Simulation summary

compound; case; theory; remark; initial-state Ga 1s core-level shift (CLS) from the mean Ga binding energy in the defect-free film [eV]; initial-state Ga 1s core-level binding energy shift relative to the same atom in the defect-free structure [eV]
low-density a-InGaZnO4 model with ρ = 5.53 g·cm⁻³; "Ga atom (with a share of the trapped electrons; neighbours O at 1.88, 1.92 and 1.95 Å; nearest metal Zn at 2.44 Å; 4.25 Å from the defect) at an O vacancy holding one H (charge -1; as H on metal; the missing O was bonded to 2 In and 1 Zn; nearest metals In at 2.0 Å, In at 2.1 Å, Zn at 2.7 Å, Zn at 3.5 Å and In at 3.6 Å)"; r2SCAN; "not checked against measurements; a learned potential made the glass; it may ionize in a larger cell; metals trap two of the electrons, and in HSE06 such forms are almost never as stable as charge +1; without the cell's charged background, about 0.2 eV higher per unit of positive charge; with the core hole its sign may differ"; -0.36; -0.18
amorphous 1:3:6 indium-gallium-zinc oxide; "Ga atom (bonded to 4 O; 3.20 Å from the defect) at interstitial H (charge -1; as a hydroxyl; nearest metals Ga at 2.3 Å, Zn at 2.4 Å, Zn at 2.7 Å, Zn at 2.8 Å and In at 3.0 Å)"; r2SCAN; "not checked against measurements; a learned potential made the glass; metals trap two of the electrons, and in HSE06 such forms are almost never as stable as charge +1; without the cell's charged background, about 0.2 eV higher per unit of positive charge; with the core hole its sign may differ"; 0.33; 0.22
non-crystalline Ga2O3; "Ga atom (with a share of the trapped electrons; neighbours O at 1.90 and 1.95 Å; H at 1.68 Å; nearest metal Ga at 2.47 Å; 1.2 Å from the defect) at an O vacancy holding one H (charge -1; as H on metal; the missing O was bonded to 4 Ga; nearest metals Ga at 1.2 Å, Ga at 1.5 Å, Ga at 3.2 Å, Ga at 3.4 Å and Ga at 3.4 Å)"; r2SCAN; "not checked against measurements; a learned potential made the glass; metals trap two of the electrons, and in HSE06 such forms are almost never as stable as charge +1; without the cell's charged background, about 0.2 eV higher per unit of positive charge; with the core hole its sign may differ"; 0.54; 0.63
amorphous 2:2:1 indium-gallium-zinc oxide; "Ga atom (bonded to 6 O; to 5 O without the defect; 3.99 Å from the defect) at interstitial H (charge -1; as H on metal; nearest metals In at 1.8 Å, Ga at 1.9 Å, Zn at 3.3 Å, In at 3.4 Å and In at 3.4 Å)"; r2SCAN; "not checked against measurements; a learned potential made the glass; usually not the lowest form at this charge; includes a lasting rearrangement of the glass; without the cell's charged background, about 0.2 eV higher per unit of positive charge; with the core hole its sign may differ"; -0.51; -0.41
amorphous 2:3:1 indium-gallium-zinc oxide; "Ga atom (bonded to 4 O; 3.76 Å from the defect) at interstitial H (charge -1; as H on metal; nearest metals Ga at 1.6 Å, In at 2.2 Å, Ga at 3.0 Å, Zn at 3.0 Å and Ga at 3.3 Å)"; r2SCAN; "not checked against measurements; a learned potential made the glass; usually not the lowest form at this charge; includes a lasting rearrangement of the glass; without the cell's charged background, about 0.2 eV higher per unit of positive charge; with the core hole its sign may differ"; -0.14; 0.04
amorphous In-Ga-Zn oxide (In:Ga:Zn = 2:1:3); "Ga atom (bonded to 4 O; 3.99 Å from the defect) at interstitial H (charge -1; as a hydroxyl; nearest metals Zn at 2.4 Å, Zn at 2.5 Å, In at 2.6 Å, In at 2.6 Å and In at 2.7 Å)"; r2SCAN; "not checked against measurements; a learned potential made the glass; metals trap two of the electrons, and in HSE06 such forms are almost never as stable as charge +1; includes a lasting rearrangement of the glass; without the cell's charged background, about 0.2 eV higher per unit of positive charge; with the core hole its sign may differ"; 0.18; 0.03
amorphous 1:1:4 indium-gallium-zinc oxide; "Ga atom (bonded to 5 O; 3.16 Å from the defect) at interstitial H (charge +1; as a hydroxyl; nearest metals Zn at 2.3 Å, Zn at 2.4 Å, Zn at 2.4 Å, In at 2.5 Å and Zn at 2.6 Å)"; r2SCAN; "not checked against measurements; a learned potential made the glass; includes a lasting rearrangement of the glass; without the cell's charged background, about 0.2 eV higher per unit of positive charge; with the core hole its sign may differ"; -0.03; 0.00
amorphous In-Ga oxide (In:Ga = 1:1); "Ga atom (bonded to 5 O; 2.57 Å from the defect) at an O vacancy (charge +2; the missing O was bonded to 1 In and 2 Ga; nearest metals Ga at 2.3 Å, Ga at 2.3 Å, Ga at 2.6 Å, Ga at 2.8 Å and In at 3.1 Å)"; r2SCAN; "not checked against measurements; a learned potential made the glass; without the cell's charged background, about 0.2 eV higher per unit of positive charge; with the core hole its sign may differ"; 0.21; 0.27
amorphous 3:1:2 indium-gallium-zinc oxide; "Ga atom (neighbours O at 1.84, 1.85 and 1.89 Å; H at 1.55 Å; nearest metal Ga at 3.00 Å; 1.55 Å from the defect) at an O vacancy holding one H (charge -1; as H on metal; the missing O was bonded to 2 In and 1 Ga; nearest metals Ga at 1.8 Å, In at 2.2 Å, In at 2.4 Å, Ga at 3.4 Å and Zn at 3.5 Å)"; r2SCAN; "not checked against measurements; a learned potential made the glass; it may ionize in a larger cell; metals trap two of the electrons, and in HSE06 such forms are almost never as stable as charge +1; without the cell's charged background, about 0.2 eV higher per unit of positive charge; with the core hole its sign may differ"; 0.15; 0.07
a-GaZnO (Ga:Zn = 1:2); "Ga atom (bonded to 4 O; 3.00 Å from the defect) at interstitial H (charge -1; as a hydroxyl; nearest metals Zn at 2.4 Å, Ga at 2.5 Å, Zn at 2.5 Å, Zn at 2.5 Å and Ga at 3.0 Å)"; r2SCAN; "not checked against measurements; a learned potential made the glass; metals trap two of the electrons, and in HSE06 such forms are almost never as stable as charge +1; without the cell's charged background, about 0.2 eV higher per unit of positive charge; with the core hole its sign may differ"; -0.23; -0.14
a-InGaO (In:Ga = 1:5); "Ga atom (bonded to 4 O; 3.22 Å from the defect) at interstitial H (charge -1; as H on metal; nearest metals Ga at 1.7 Å, In at 2.0 Å, Ga at 3.1 Å, Ga at 3.2 Å and Ga at 3.2 Å)"; r2SCAN; "not checked against measurements; a learned potential made the glass; usually not the lowest form at this charge; includes a lasting rearrangement of the glass; without the cell's charged background, about 0.2 eV higher per unit of positive charge; with the core hole its sign may differ"; -0.43; -0.11
amorphous 1:2:1 indium-gallium-zinc oxide; "Ga atom (bonded to 4 O; 3.56 Å from the defect) at interstitial H (charge -1; as a hydroxyl; nearest metals Ga at 2.5 Å, Ga at 2.6 Å, Ga at 2.9 Å, Ga at 3.0 Å and Zn at 3.2 Å)"; r2SCAN; "not checked against measurements; a learned potential made the glass; metals trap two of the electrons, and in HSE06 such forms are almost never as stable as charge +1; without the cell's charged background, about 0.2 eV higher per unit of positive charge; with the core hole its sign may differ"; -0.19; -0.06
amorphous 4:2:3 indium-gallium-zinc oxide; "Ga atom (bonded to 5 O; 3.92 Å from the defect) at an O vacancy holding two H (charge +2; as one H on metal and a hydroxyl; the missing O was bonded to 4 In; nearest metals In at 2.1 Å, In at 2.3 Å, In at 2.6 Å, In at 2.6 Å and In at 3.3 Å)"; r2SCAN; "not checked against measurements; a learned potential made the glass; without the cell's charged background, about 0.2 eV higher per unit of positive charge; with the core hole its sign may differ"; -0.06; 0.10
amorphous In-Ga-Zn oxide (In:Ga:Zn = 1:4:1); "Ga atom (bonded to 5 O; 3.51 Å from the defect) at interstitial H (charge -1; as a hydroxyl; nearest metals Ga at 2.6 Å, In at 2.7 Å, In at 2.8 Å, In at 2.9 Å and Zn at 2.9 Å)"; r2SCAN; "not checked against measurements; a learned potential made the glass; metals trap two of the electrons, and in HSE06 such forms are almost never as stable as charge +1; includes a lasting rearrangement of the glass; without the cell's charged background, about 0.2 eV higher per unit of positive charge; with the core hole its sign may differ"; 0.15; -0.11
amorphous 1:3:2 indium-gallium-zinc oxide; "Ga atom (with a share of the trapped electrons; neighbours O at 1.90, 1.91 and 1.96 Å; nearest metal Zn at 2.43 Å; 1.75 Å from the defect) at an O vacancy holding one H (charge -1; as H on metal; the missing O was bonded to 2 Ga and 1 Zn; nearest metals Zn at 1.2 Å, Ga at 1.8 Å, Ga at 2.2 Å, Zn at 3.1 Å and Zn at 3.6 Å)"; r2SCAN; "not checked against measurements; a learned potential made the glass; metals trap two of the electrons, and in HSE06 such forms are almost never as stable as charge +1; includes a lasting rearrangement of the glass; without the cell's charged background, about 0.2 eV higher per unit of positive charge; with the core hole its sign may differ"; -0.05; -0.07